Mo(110) (clean surface), surface Mo atom (bonded to H and 10 Mo, and to C of the adsorbate; level with the adsorbate-free surface's top heavy atom) beside reacted SiMe3(NMe2) (split into C4H12NSi (on Mo) and CH3 (on Mo)), adsorbate coverage of 0.89 per nm² by r2SCAN+rVV10 (remark: other products may be lower) -> interatomic distance between bonded Mo and H atoms 2.14 Å, shortest Mo–Mo bond length 2.64 Å, longest Mo–Mo bond length 3.13 Å, surface–adsorbate Mo–C bond length 2.33 Å